Simulation summary

[sX-LDA] Y3NiSn5 (space group P31m, trigonal), Bi substituting for Sn (Bi(Sn)) (9-fold site), sublattice concentration 1/15: N(E) within ~0.4 eV of E_F = 0.494 states/eV per atom
[r²SCAN+rVV10] TiPtNi3Al5 (space group P1, triclinic), neutral vacancy on the Ni sublattice (V(Ni)) (next to 8 Al and 4 Ni), 30-site supercell: N(E) within ~0.4 eV of E_F = 0.456 states/eV per atom
[MS1] Au6InSb (space group P-6m2, hexagonal): N(E) within ~0.4 eV of E_F = 0.309 states/eV per atom
[r²SCAN+D4] Ca8Bi5S (space group I-4, tetragonal): N(E) within ~0.4 eV of E_F = 0.403 states/eV per atom
[GGA-PBEsol] Ca2GaAl2 (space group C2/m, monoclinic), Sn substituting for Ga (Sn(Ga)), sublattice concentration 1/6: N(E) within ~0.4 eV of E_F = 0.469 states/eV per atom
[MVS] purple plague (gold dialuminide), Sn substituting for Au (Sn(Au)), sublattice concentration 1/16 (remark: doubtful): N(E) within ~0.4 eV of E_F = 0.277 states/eV per atom
[GGA-PBEsol] WGeSi (space group Fmm2), Ni substituting for Si (site 2 of 3), 1 in 12 (remark: doubtful: it relaxed to a cell whose proportions differ from the given one's by over 8%): N(E) within ~0.4 eV of E_F = 0.317 states/eV per atom
[GGA-PBEsol] Ga2Al3N4P (space group I-4m2), Si substituting for N (next to 4 Al), 1 in 20: N(E) within ~0.4 eV of E_F = 0.074 states/eV per atom
[HSE] Zr2PdAl3 (space group R-3m, rhombohedral), Ti substituting for Zr (Ti(Zr)), sublattice concentration 1/8: N(E) within ~0.4 eV of E_F = 0.628 states/eV per atom
[BEEF-vdW] CoPtNi3Al5 (space group P4mm), Hg substituting for Al (site 5 of 5), 1 in 20: N(E) within ~0.4 eV of E_F = 0.470 states/eV per atom
[r²SCAN+SOC] ScPt2Zn (space group I4/mmm, tetragonal), neutral Pt-on-Sc antisite defect (Pt(Sc)), 32-site supercell: N(E) within ~0.4 eV of E_F = 0.290 states/eV per atom
[WC] Hf4W2Al5Sn (space group P2/m), far pair: N(E) within ~0.4 eV of E_F = 0.630 states/eV per atom
[DFT-LDA] Zr4SiC2 (space group P21/m), neutral Si-on-C antisite, 28-atom cell: N(E) within ~0.4 eV of E_F = 0.492 states/eV per atom
[optB88-vdW] TaZrS4 (space group P2/m, monoclinic): N(E) within ~0.4 eV of E_F = 0.395 states/eV per atom
[GGA-PBEsol] Ba2Sr3Al5Sn (space group P-6m2, hexagonal), Zn substituting for Al (Zn(Al)) (3-fold site), sublattice concentration 1/20 (remark: doubtful): N(E) within ~0.4 eV of E_F = 0.432 states/eV per atom
[HSE] Y2Pd3AgAl4 (space group C222, orthorhombic), In substituting for Pd (In(Pd)) (4-fold site), sublattice concentration 1/9: N(E) within ~0.4 eV of E_F = 0.464 states/eV per atom
[optB88-vdW] TaNb4N5 (space group Cm, monoclinic), O substituting for N (O(N)) (site 4 of 5), 10% O doping: N(E) within ~0.4 eV of E_F = 0.162 states/eV per atom
[vdW-DF3-opt1] Ca2Ir3AuGe4 (space group P-4m2, tetragonal): N(E) within ~0.4 eV of E_F = 0.562 states/eV per atom
[r²SCAN] Sc6WSi7 (space group P-1, triclinic), dopants close together (remark: doubtful: the average over energy may be far from the value at the Fermi level itself, and can even change the other way): N(E) within ~0.4 eV of E_F = 0.451 states/eV per atom
[GGA-PBEsol] Ti4Zn2AlGa5 (space group Cm, monoclinic): N(E) within ~0.4 eV of E_F = 0.452 states/eV per atom, mixing energy relative to Ti2ZnAl3 and Ti2ZnGa3 in the Cmmm structure = -2.235 meV atom⁻¹
[rev-vdW-DF2] Rb2NbVO2I8 (space group P-1, triclinic): N(E) within ~0.4 eV of E_F = 0.349 states/eV per atom, spin polarization P close to the Fermi level = 28.61 %, maximum spin magnetic moment on a single atom = 0.634 Bohr magnetons, mixing energy relative to RbVOI4 and RbNbOI4 in the C2/m structure = 6.752 meV atom⁻¹
[HSE] HfV2H4 (space group I4_1/a, tetragonal), Ni substituting for vanadium (Ni(V)), 12.5% Ni doping: N(E) within ~0.4 eV of E_F = 0.246 states/eV per atom
[r²SCAN] Cr4VTe8 (space group P-3m1, trigonal), Sn substituting for Cr (Sn(Cr)) (8-fold site), sublattice concentration 1/8: N(E) within ~0.4 eV of E_F = 0.462 states/eV per atom, spin polarization P close to the Fermi level = 50.34 %, total spin moment m_s of the cell = 23.77 Bohr magnetons, maximum spin magnetic moment on a single atom = 3.403 Bohr magnetons
[DFT-LDA] FePd2Ni (space group P2/m, monoclinic): N(E) within ~0.4 eV of E_F = 1.032 states/eV per atom, spin polarization P close to the Fermi level = -60.49 %, maximum spin magnetic moment on a single atom = 2.948 Bohr magnetons
[GGA-PBEsol] PtPdAgAl (space group P4mm, tetragonal), Cd substituting for Al (Cd(Al)), sublattice concentration 1/8: N(E) within ~0.4 eV of E_F = 0.264 states/eV per atom
[GGA-PBEsol] Ba4HfSnRu2O12 (space group R-3m, rhombohedral): N(E) within ~0.4 eV of E_F = 0.298 states/eV per atom, spin polarization P close to the Fermi level = -66.41 %, maximum spin magnetic moment on a single atom = 1.349 Bohr magnetons, mixing energy relative to Ba4HfRu3O12 and Ba4HfSn3O12 in the R-3m structure = 54.26 meV atom⁻¹
[GGA-PBEsol] ScRu2Ga2 (space group P4/mbm), neutral Sc-on-Ga antisite, 30-atom cell: N(E) within ~0.4 eV of E_F = 0.449 states/eV per atom
[DFT-LDA] L12 Ni3Fe (space group Pm-3m), Ga substituting for Fe, 1 in 8: N(E) within ~0.4 eV of E_F = 0.949 states/eV per atom, spin polarization P close to the Fermi level = -50.50 %, total spin moment m_s of the cell = 32.63 Bohr magnetons, maximum spin magnetic moment on a single atom = 2.756 Bohr magnetons
[r²SCAN] Ba2Ag3ZnAl4 (space group P-4m2, tetragonal), neutral Zn-on-Al antisite defect (Zn(Al)) (site 2 of 3), 40-site supercell: N(E) within ~0.4 eV of E_F = 0.583 states/eV per atom
[AM05] HfNb2P (space group Cmcm, orthorhombic): N(E) within ~0.4 eV of E_F = 0.523 states/eV per atom
[r²SCAN] Heusler MnFe2Si, Cr substituting for Fe (Cr(Fe)), sublattice concentration 1/16 (remark: doubtful): N(E) within ~0.4 eV of E_F = 0.605 states/eV per atom, spin polarization P close to the Fermi level = 90.31 %, total spin moment m_s of the cell = 22 Bohr magnetons, maximum spin magnetic moment on a single atom = 2.832 Bohr magnetons
[DFT-LDA] 211 MAX phase vanadium aluminium carbide, Ge substituting for C (Ge(C)), sublattice concentration 1/8: N(E) within ~0.4 eV of E_F = 0.622 states/eV per atom